{"compound": "B4 zinc oxide", "system": "vacant zinc site adjacent to a hydrogen interstitial defect, charge +1, spin 1, about Cs symmetry, nucleus: Zn with 4 O at 1.94 to 2.01 Å, 2.01 Å from the atom with the most spin, mean of 2 alike, the higher in isotropic coupling's size of 2 such", "method": "HSE06", "⁶⁷Zn quadrupolar coupling constant CQ [MHz]": 17.9, "asymmetry parameter of the electric-field-gradient (EFG) tensor": 0.26, "spin density integrated over the atom's Voronoi cell [electrons]": 0.005, "atomic s spin population ρs (PAW sphere) [electrons]": -0.005, "atomic p spin population ρp (PAW sphere) [electrons]": -0.006, "d-orbital spin population in the atom's PAW sphere [electrons]": 0.017}
{"compound": "InGaZnO₄ (IGZO)", "space_group": "P2/m", "system": "zinc-on-gallium antisite, Ga and Zn ordered in rows, charge +1, spin 1, about Cs symmetry, nucleus: Zn with 4 O at 1.94 to 1.99 Å, 2.47 Å from the atom with the most spin, mean of 2 alike", "method": "HSE06", "remark": "the sign means little, as η is near 1", "⁶⁷Zn quadrupolar coupling constant CQ [MHz]": 6.03, "asymmetry parameter of the electric-field-gradient (EFG) tensor": 0.95}